Calculated properties

Task: estimate the optB88-vdW result for Cs2SrSn2Se4 (C2/m).
Answer: electron effective mass 0.33 m0

Q: What does HSE12s give for CdPbSe2 (Pmc21)?
A: The electron effective mass is 0.48 m0.

Q: What does DFT-PBEsol give for CsRbTl2Hg2S4 (P2)?
A: The electron effective mass is 0.38 m0.

Task: estimate the r2SCAN+rVV10 result for BaCdH2O2At2 (Cm).
Answer: electron effective mass 0.31 m0

Q: What does DFT-PBEsol give for Cs2MnF2Cl4 (I4/mmm)?
A: The electron effective mass is 1.22 m0.

Q: What does N12 give for Zn2SnS4 (I-4)?
A: The electron effective mass is 0.25 m0.

Q: What does DFT-PBEsol give for Ba2MgP2 (Cmc21)?
A: The electron effective mass is 0.44 m0.

Task: estimate the DFT-r2SCAN result for LiBiW2O8 (I-4).
Answer: electron effective mass 1.29 m0

Q: What does WC give for LiZrIrSn (F-43m)?
A: The electron effective mass is 0.54 m0.

Q: What does DFT (LDA) give for In3Ga3SSe5 (Cm)?
A: The electron effective mass is 0.10 m0.

Q: What does optB88-vdW+U give for CoIr3Sb4TeSe3 (R3)?
A: The electron effective mass is 0.42 m0.

Task: estimate the DFT-PBEsol result for ordered LuAl0.5Ga0.5N2 (C2/m) (remark: doubtful).
Answer: electron effective mass 0.33 m0